DFT results

MACE-MPA-0 (machine-learned potential) run on C11b CuZr2, (110)-oriented surface, 9.0 Å slab finished: surface energy = 1.6 J/m2
r²SCAN run on Ac3In (space group P63/mmc, #194), Hf at the Ac position, 1 in every 18 substituted finished: lattice parameter a = 7.679 angstrom, unit cell dimension c = 5.928 angstrom, average nearest-neighbor distance at the 12-coordinate dopant site = 3.663 angstrom, relative change in volume per atom = -2.341 %
HSE06@PBE run on calcite calcium carbonate (space group R-3c, #167), neutral C vacancy defect, 30 atoms/cell finished: calculated largest E_g near the Fermi energy = 5.321 eV, calculated energy separation between the highest filled and lowest empty states = 5.321 eV
GGA-PBEsol run on D023 zirconium trialuminide, (100)-oriented surface, 4.0 Å slab finished: DOS within ~0.2 eV of E_F = 0.682 states/eV per atom